DFT results

PBEsol run on PdMoTiHf [P4mm], +3.6% equibiaxial strain in (001) finished: average DOS within approximately ±0.2 eV of the Fermi level = 0.729 states/eV per atom, mean Fermi velocity ⟨v_F⟩ = 3.575 10⁵ m/s, energy relative to the unstrained structure = 38.34 meV atom⁻¹, average in-plane stress (σ_xx + σ_yy)/2 (tensile > 0) = 10.23 GPa
PET-OMAD-S (machine-learned potential) run on ZrBi₂Ag₂O₄Se₂ [I4/mmm], ε_biax = +1.5% in the (001) plane, all other strains zero finished: energy relative to the unstrained structure = 6.803 meV atom⁻¹, average in-plane stress (σ_xx + σ_yy)/2 (tensile > 0) = 4.328 GPa